crystal	space group	method	result
Cl12 Mg3 Rb4 Sn1	Im-3m	r2SCAN+rVV10 shifted to the HSE06 gap	long-wavelength index of refraction 1.76; ε_∞ 3.08; index of refraction at 589 nm 1.79; V_d 28; direct absorption onset at α = 1 μm⁻¹ 4.78 eV; calculated excess of the optical onset over the energy gap 0.17 eV
Ca4Rh3	C2/c	r2SCAN	C46 -6.0 GPa
Ag2 Ga2 La1	P4/nmm	r2SCAN	average atomic basin volume of lanthanum from Bader analysis 23.4 Å3; average atomic basin volume of silver from Bader analysis 22.4 Å3; average atomic basin volume of gallium from Bader analysis 18.8 Å3
NbZnGa2	P4/mmm	r2SCAN	Nb 4d orbital occupancy per atom 4.8; occupied Nb 4d band center relative to the Fermi level -3.06 eV; Zn 3d orbital occupancy per atom 9.9; occupied Zn 3d band center relative to the Fermi level -8.34 eV; Ga 4s orbital occupancy per atom 1.1; occupied Ga 4s band center relative to the Fermi level -7.77 eV
As2 C1 Hf4 N1	P-3m1	r2SCAN	V_zz at the C nucleus 0.20 ×10²¹ V/m²; C-site field-gradient asymmetry parameter 0.00; V_zz at the As nucleus 0.03 ×10²¹ V/m²; V_zz at the N nucleus -0.57 ×10²¹ V/m²; N-site field-gradient asymmetry parameter 0.00; absolute value of eQV_zz/h at the nitrogen nucleus 0.283 MHz
Bi1 Br1 I2	C2/m	r2SCAN+SOC	r²SCAN bandgap including SOC 1.57 eV
AgCoIrF6	P-31c	r2SCAN+U	asymptotic Curie temperature -0.84 K
Ga5 La1 Zn2	Immm	r2SCAN	mean net atomic charge of La from Bader analysis 1.47 e; mean net atomic charge of Zn from Bader analysis -0.12 e; mean net atomic charge of Ga from Bader analysis -0.25 e